Calculated properties

We ran HSE06 on the carbon–nitrogen complex (C_Si–N_O) in alpha-quartz O2Si (charge 0, spin 1/2, about C1 symmetry, nucleus: O with 1 C at 1.39 Å and 1 Si at 1.64 Å, 2.26 Å from the atom with the most spin) and found that its principal ¹⁷O hyperfine value (smallest in size) is -21.1 MHz, its principal ¹⁷O hyperfine value (middle in size) is -21.3 MHz, its principal ¹⁷O hyperfine value (largest in size) is -50.7 MHz and its core-polarization part of the isotropic ¹⁷O hyperfine coupling is 7.22 MHz.
We ran HSE06 on a gold-on-hafnium substitution in monoclinic HfO2 in P2_1/c (charge +2, spin 1/2, about C1 symmetry, nucleus: O with 3 Hf at 2.06 to 2.11 Å, 2.59 Å from the atom with the most spin) and found that its principal ¹⁷O hyperfine value (smallest in size) is 2.70 MHz, its principal ¹⁷O hyperfine value (middle in size) is 3.07 MHz, its principal ¹⁷O hyperfine value (largest in size) is -46.4 MHz and its core-polarization part of the isotropic ¹⁷O hyperfine coupling is 13.9 MHz.